Simulation summary

- Cl occupying the oxygen site in amorphous 1:4:1 In-Ga-Zn oxide, O site with Ga, Zn and In neighbors at 1.82, 1.96 and 2.08 Å in the pristine host, Fermi level at the CBM, relative to ½Cl2 and ½O2: r2SCAN (remark: a learned potential made the glass; not checked against measurements; one site in one model; includes a lasting rearrangement of the glass) formation energy of the defect in the -1 charge state 3.03 eV
- zinc-blende boron arsenide, F incorporated on the As sublattice (FAs), charge state 0, optimized geometry with off-center F, 1E20 defects/cc: r²SCAN + T-matrix and Boltzmann transport (remark: this method missed its lab check) average rate of phonon scattering by defects at 1.5 THz 1.4 ns⁻¹, average rate of phonon scattering by defects at 2 THz 5.3 ns⁻¹, average rate of phonon scattering by defects at 3 THz 89 ns⁻¹, average rate of phonon scattering by defects at 4 THz 100 ns⁻¹, average rate of phonon scattering by defects at 6 THz 90 ns⁻¹, average rate of phonon scattering by defects at 8 THz 91 ns⁻¹
- amorphous In-Ga-Zn oxide (In:Ga:Zn = 5:1:3), Zn atom (bonded to 4 O; 2.42 Å from the defect) at interstitial H (charge -1; as a hydroxyl; nearest metals Zn at 2.4 Å, Ga at 2.5 Å, In at 2.6 Å, In at 2.7 Å and In at 2.8 Å): r2SCAN (remark: such values missed their lab check; a learned potential made the glass; metals trap two of the electrons, and in HSE06 such forms are almost never as stable as charge +1) zinc-67 quadrupolar coupling C_Q 23.5 MHz, quadrupole asymmetry parameter η 0.33
- (101) surface of α-cristobalite SiO2 with a single-silanol density of 4.9 nm⁻², O atom (in C4H11O3Si; bonded to H and Si; accepting an H bond from O) of the adsorbed product of the step O-Si(OEt)3* + H2O → O-Si(OH)(OEt)2* + EtOH (earlier: Si(OEt)4 binds at O-H and loses OEt as EtOH), adsorption density 0.61 nm⁻²: PBEsol ΔSCF on r²SCAN+rVV10 geometries (remark: not checked against measurements; the product may have lower forms) O 1s binding energy shift relative to O bonded to 2 H in gas-phase H2O -1.08 eV
- decomposition of chemisorbed or physisorbed AlF3 to surface-bound AlF2 and F on Al/Ir-terminated IrAl(110): RPBE//rev-vdW-DF2 (remark: this method puts whole depositions too far uphill) reaction energy with each species adsorbed separately 0.60 eV
- the gas-phase reaction Mo(MeCp)(CO)2(NO) + Si(OH)(NH2)3 → Mo(OSi(NH2)3)(CO)2(NO) + MeCpH, second reactant: a molecular model of a silanol on nitride; surface modeled: silicon nitride; MeCpH: 1-methylcyclopentadiene: ωB97X-D3(BJ) (remark: the new group bends back onto the metal, which a surface may not allow) interatomic distance R(Mo-O) of the newly created bond in the first product 2.03 Å, Mayer bond order of the first product's new molybdenum–oxygen bond 0.60, first product's Hirshfeld charge on molybdenum 0.48 e
- anatase TiO2 co-doped with 2 Ga substituting for Ti and 2 interstitial H per 8 formula units, energetically most favorable arrangement found, stress-free cell (P21), referred to ideal anatase axes with a ≤ b, mechanically clamped single-domain response at 0 K: LDA (remark: the same calculation in r2SCAN+rVV10 missed its lab check) directionally averaged static relative permittivity ε_r 31.1, a-axis static dielectric constant 37.8, static ε_r along b 37.8, static permittivity ε_c 17.7
- second intermediate in the aqueous cleavage of the Si-N bond of Si(NH2)(OH)2-NH2 (a cluster model of silicon nitride) by water, 3 further explicit waters, in pure water, associative path; at this point: adduct: B3LYP-D4/C-PCM d(Si–N) for the bond to the leaving group 1.951 Å
- Cu on the Al sublattice at the Σ9 (221)[1-10] symmetric tilt GB of CsCl-ordered NiAl, substitutional at an Al site 0.2 Å from the GB plane, one solute per 0.74 nm²: r2SCAN (remark: not checked against measurements) energy change on moving the solute from a substitutional site in bulk NiAl to the segregation site -0.09 eV
- V_O defect in amorphous In-Zn oxide, In/Zn = 1/2: r2SCAN (remark: a learned potential made the glass; probably too shallow; leaves out levels buried in the valence band; some of its traps are shallow in r2SCAN, and may ionise in a larger cell) site-to-site standard deviation of the filled Kohn-Sham defect level, q = 0 0.27 eV
- La6Ge3I5 [C2/m], structure optimized with r2SCAN, axes chosen so that a > c > b: PBEsol + Boltzmann transport with a constant mean free path (remark: the same calculation in r2SCAN missed its lab check; without dispersion, so weakly bound layers or chains may lie too far apart; so anisotropic that a polycrystal's value can lie far from the mean) apparent carrier concentration from the magnitude of the mean Hall coefficient at 295 K 0.222 ×10²² cm⁻³, Hall mobility per nm of mean free path at 295 K 4.02 cm²/Vs
- fluorinated β-Ga2O3(010) with 11.6 F/nm², reaction Ga(hfac)3* → Ga vacancy + Ga(hfac)3(g) at a top Ga atom (originally bonded to 3 F and 2 O), 1.37 nm^2 surface supercell: rev-vdW-DF2//r²SCAN+rVV10 (remark: not checked against measurements; a state may be metastable; crowded by its periodic images; the surface is metastable, as it has a lower form) etch product desorption energy 1.88 eV
- reaction Ru(C6H6)(chd)* + O* → Ru(cyclo[CCHCHCHCHCH])(chd)* + OH* on Ru(10-15), chd: 1,3-cyclohexadiene: harmonic transition-state theory on rev-vdW-DF2 (remark: this method missed its lab check on barriers) log10 of the forward reaction rate per site in s⁻¹ at unit coverages and 200 °C 1.6, log10 of the forward reaction rate per site in s⁻¹ at unit coverages and 300 °C 3.7, log10 of the forward reaction rate per site in s⁻¹ at unit coverages and 400 °C 5.2, log10(k_rev/s⁻¹) at 300 °C, per site at unit coverages -10.1
- gallium zinc oxide (amorphous, 1 Ga per 1 Zn), O atom (bonded to 1 Ga and 3 Zn; 2.81 Å from the defect) at an O vacancy holding one H (charge -1; as H on metal; the missing O was bonded to 2 Ga and 2 Zn; nearest metals Ga at 1.3 Å, Zn at 1.8 Å, Zn at 2.1 Å, Zn at 3.2 Å and Zn at 3.4 Å): r2SCAN (remark: such values missed their lab check; a learned potential made the glass; metals trap two of the electrons, and in HSE06 such forms are almost never as stable as charge +1) C_Q(¹⁷O) 2.57 MHz, quadrupole asymmetry parameter η 0.37
- F occupying the oxygen site in amorphous 1:3:6 In-Ga-Zn oxide, E_F at CBM, vs. ½F2 and ½O2, original O-site coordination: 1 Ga (1.84 Å) + 3 Zn (1.99, 2.01, 2.07 Å): HSE06 (remark: a learned potential made the glass; not checked against measurements; one site in one model) formation energy of the defect in the +1 charge state -0.59 eV, formation energy of the defect in the -1 charge state 0.49 eV
- Si(100)-(2×1) with a monolayer of hydrogen (one H on every dimerized Si), reaction Si-H* + GaEt3 → Si-GaEt2* + C2H6 (ligand exchange on a hydrogen-ended surface), slab area 1.18 nm² per cell: transition-state theory on HSE06-D3(BJ)//r²SCAN+rVV10 with a ωB97M-V cluster correction (remark: not checked against measurements) lg(k/s⁻¹) for passage over the barrier from the adsorbed state at 100 °C -3.6, lg(k/s⁻¹) for passage over the barrier from the adsorbed state at 200 °C -0.1, lg(k/s⁻¹) for passage over the barrier from the adsorbed state at 300 °C 2.1, lg(k/s⁻¹) for passage over the barrier from the adsorbed state at 400 °C 3.7